Calculated properties

* amorphous TiO2 with 4.1×10¹⁴ OH/cm², tetrakis(dimethylamido)hafnium adsorbed on a full inhibitor layer of 3-hexyne (bound by hexyne + H* → C6H11*; 2.7 per nm²), 1.46 nm² cell, gas at 10 Pa: transition-state theory on rev-vdW-DF2//r2SCAN+rVV10 (remark: not checked against measurements; one patch of a glass that a learned potential made; with estimated vibrations) log10 of the equilibrium fractional coverage of the molecular (non-dissociated) precursor state at 250 °C, ignoring its reactions -11.0
* an isolated pair of neutral Ba and Lu atoms, lowest electronic state found, relative to the separate atoms: scalar-relativistic Hartree-Fock (remark: not checked against measurements) interaction energy at a separation of 1.5 Å 47.72 eV, interaction energy at a separation of 1.6 Å 34.43 eV, interaction energy at a separation of 1.8 Å 18.07 eV, interaction energy at a separation of 2 Å 9.535 eV, interaction energy at a separation of 2.2 Å 5.089 eV, interaction energy at a separation of 2.4 Å 2.739 eV
* a-InGaZnO4 (cooling rate 3 K/ps), Ga atom (with a share of the trapped electrons; neighbours O at 1.87, 1.87 and 1.92 Å; nearest metal In at 2.61 Å; 1.47 Å from the defect) at an O vacancy (charge 0; the missing O was bonded to 1 In, 1 Ga and 1 Zn; nearest metals Ga at 1.5 Å, Zn at 1.8 Å, In at 1.8 Å, In at 3.4 Å and Zn at 3.4 Å): r²SCAN (remark: not checked against measurements; a learned potential made the glass; with the core hole its sign may differ) initial-state Ga 1s binding energy relative to the average for gallium in the defect-free film 0.32 eV, initial-state Ga 1s core-level shift (CLS) from the same atom's binding energy in the pristine structure 0.43 eV
* H_i in a-In-Ga-Zn-O (In:Ga:Zn = 1:1:2): HISS + transition-state theory with r2SCAN prefactors (remark: a learned potential made the glass; the activation energy is too high, to judge by measurements) SD over samples of the activation energy for defect diffusion (charge +1, 100–400 °C) 0.14 eV